Calculated properties

DFT (PBEsol) predicts that ordered CuAlS1.5Te0.5 (No. 5) (+1.5% biaxial strain in the (100) plane) (remark: doubtful) has a mean high-frequency relative permittivity of 7.934 and an isotropically averaged refractive index n(λ → ∞) of 2.817. HISS+SOC gives SrNiSi (P4/nmm) a volume of 24 Å^3/atom. LAK gives FeIr2Rh (No. 119) (at 6 GPa) a mean density of states in a window of roughly ±0.2 eV centred on EF of 0.641 states/eV per atom, a ⟨vF⟩ of 4.127 10⁵ m/s, a spin polarization around the Fermi energy of 2.74 % and a maximum atom-resolved spin moment of 3.315 Bohr magnetons. DFT (r2SCAN) gives Hf2GaN (No. 8) a volume of 15 Å^3/atom. hybrid DFT (HSE06) gives CaPtBr6 (No. 148) (remark: doubtful) an orientationally averaged effective hole mass (harmonic average) of 2.108 m_0. PET-OMAD-S (machine-learned potential) gives Cd5Ag (P-6m2) a B0 of 65 GPa. DFT (PBEsol) predicts that Na2Li2BaP2 (No. 166) (remark: without LO-TO splitting) has a maximum zone-center phonon frequency (no LO-TO splitting) of 357 cm⁻¹. hybrid DFT (HSE06) predicts that Nb3PtN (No. 47) has a calculated bandgap energy of 0.0 eV. LDA+U predicts that Li3UO4 (I4/mmm) has a calculated bandgap energy of 3.2 eV. DFT (PBEsol) gives Si3As4 (Fd-3m) an E_f of 0.1 eV/atom. hybrid DFT (HSE06) gives Ti3C (No. 65) a mean density of states in a window of roughly ±0.2 eV centred on EF of 0.476 states/eV per atom and a ⟨vF⟩ of 3.909 10⁵ m/s. DFT (r2SCAN) gives Zn2HfSiO6 (No. 146) a CBM effective mass of 0.38 m_0. r2SCAN+D3(BJ) gives ScFBrI (No. 160) (remark: doubtful) an orientationally averaged effective hole mass (harmonic average) of 0.603 m_0. SG4 gives Sr3SbBr3 (No. 221) a volume of 37 Å^3/atom. DFT (r2SCAN) gives Ti3Zn2Ga (No. 65) a volume of 15 Å^3/atom. DFT (r2SCAN) predicts that ZnHfSiO5 (No. 15) has an E_f of -2.9 eV/atom.